Computed values

At the r2SCAN meta-GGA level, HfZrO4 (Cmmm) shows a total energy with respect to the I41/amd structure of -19.38 meV/atom.
According to r2SCAN meta-GGA, SiO2 (silicon(IV) oxide) (No. 180) has a total energy with respect to the I41/amd structure of -25.89 meV/atom.
According to LDA (VWN), AuAg (No. 221) (remark: doubtful: it includes the strain energy of another functional's geometry) has a total energy with respect to the I41/amd structure of 58.05 meV/atom.